[r²SCAN+rVV10] As4Se15Tb14 [P1] (remark: 4f levels left out): calculated band gap = 0.88 eV
[PBEsol] Cu3La2O6 [Cmmm]: calculated band gap = 0.00 eV
[r2SCAN] C3Re4Tc [P3m1]: calculated band gap = 0.00 eV
[HSE06] O63SeW16Zr8 [R3]: calculated band gap = 3.50 eV
[r2SCAN] Al2Cd2Ni8Zn5 [I4/mmm]: calculated band gap = 0.00 eV
[HSE06] Li8Hf3TiN8 [Pm]: calculated band gap = 2.56 eV
[r2SCAN] AsCaMg2P [Pnma]: calculated band gap = 1.80 eV
[HSE06] N2RaTi [P4/nmm]: calculated band gap = 1.50 eV
[DD-r²SCANH with spin-orbit coupling] BeCdSe2 [Pna2_1]: calculated band gap = 3.17 eV
[HSE06] 2H-silicon carbide [P6_3mc]: calculated band gap = 3.16 eV; vs measured: band gap = 3.2 eV (2H)
[r2SCAN] Mg(OH)2 [Fd-3m]: calculated band gap = 4.24 eV
[r²SCAN+rVV10] Cs2F12MoTe [P1]: calculated band gap = 2.09 eV